Calculated properties

a-InGaZnO (In:Ga:Zn = 4:2:3), random atom, pristine by r2SCAN ΔSCF (remark: not checked against measurements; a learned potential made the glass) -> avg. ΔBE(Ga 2p) (12 sites, vs. mean Ga BE of the defect-free film) -0.08 eV, Ga 2p core-level binding energy shift relative to the Ga average in the defect-free film (minimum over 12 sites) -0.59 eV, XPS binding-energy shift of Ga 2p from the gallium average in the defect-free film (highest value among 12 sites) 0.28 eV, 1σ width of the Ga 2p core-level shift (CLS) distribution for 12 sites 0.26 eV, mean Ga 2p core-level binding-energy shift over the 9 sites bonded to 4 O (relative to the Ga mean in the defect-free film) -0.10 eV, mean Ga 2p core-level binding-energy shift over the 3 sites bonded to 5 O (relative to the Ga mean in the defect-free film) -0.02 eV
Ta on Hf's site in free-standing monolayer 1T-HfS2 by r2SCAN+rVV10 + spin-orbit coupling (remark: depends on the cell's size; such values missed their lab check) -> E(1-/2-) - E_VBM 2.01 eV, E_CBM - E(1-/2-) -0.45 eV, position of the -1/-2 defect transition level relative to E_vac -4.63 eV
a-InGaZnO (In:Ga:Zn = 1:3:2), O atom (bonded to 1 Ga and 2 Zn; 3.58 Å from the defect) at an O vacancy holding two H (charge +2; as one H on metal and a hydroxyl; the missing O was bonded to 2 In and 1 Ga; nearest metals Ga at 1.9 Å, In at 2.1 Å, In at 2.2 Å, Ga at 3.2 Å and Ga at 3.2 Å) by HSE06 on r2SCAN geometries (remark: such values missed their lab check; a learned potential made the glass) -> C_Q (e²qQ/h) of ¹⁷O 5.53 MHz
amorphous InGaZnO4 with 6.9 OH groups/nm², surface O atom (bonded to H and Ga, and to Zr of the adsorbate; 0.7 Å below the adsorbate-free surface's top heavy atom) beside intact adsorbed ZrCl4, areal coverage of 0.86 per square nanometer by r2SCAN on r2SCAN+rVV10 geometries (remark: one small patch, and a learned potential made the glass; the surface is metastable, as it has a lower form; a bond of the surface opens) -> Bader effective charge of oxygen in the ground state -1.33 e, QTAIM charge of O in the presence of the core hole, including the hole's charge -0.90 e
a-SiO2, one Ar atom, at the migration bottleneck of one glass model, inside a ring with 9 Si and 9 O members, centred 2.57 Å from the nearest atom before gas insertion, tightest contact 2.78 Å from guest Ar to host O by transition-state theory on r2SCAN+rVV10 (remark: not checked against measurements; a learned potential made the glass; uncertain by an order of magnitude or more) -> log10 of that cell's dilute-gas permeability in mol/(m s Pa) at 25 °C -16.6, log10 of that cell's dilute-gas permeability in mol/(m s Pa) at 200 °C -15.5, log10 of that cell's dilute-gas permeability in mol/(m s Pa) at 400 °C -14.9, log10 of that cell's dilute-gas permeability in mol/(m s Pa) at 900 °C -14.3
a-InGaZnO (In:Ga:Zn = 4:1:1), O atom (bonded to 2 In and 1 Ga; 3.53 Å from the defect) at an O vacancy holding one H (charge +1; as H on metal; the missing O was bonded to 1 In and 2 Ga; nearest metals Ga at 1.8 Å, In at 2.3 Å, Ga at 2.7 Å, In at 3.6 Å and In at 3.6 Å) by LAK on r2SCAN geometries (remark: such values missed their lab check; a learned potential made the glass) -> C_Q (e²qQ/h) of ¹⁷O 4.22 MHz
Ga_i in a-SiBCN:H (8% H), net charge +1, mean of per-cell minimum-energy sites by r²SCAN (remark: this method missed its lab check; the glass is a bond-switching model; the guest binds to a flaw of the glass in some cells) -> first-neighbour distance of the Ga atom 1.96 Å
ZnO:Ge (P6₃mc) with [Ge] = 8.8×10²⁰ cm⁻³ (2.08% of Zn sites), neutral dopants in a periodic supercell, undoped r2SCAN lattice parameters, without SOC by LAK on r2SCAN geometries (remark: the same calculation in HSE06 missed its lab check) -> calculated Δ(E_C − E_V) on doping for the host-like band edges -0.122 eV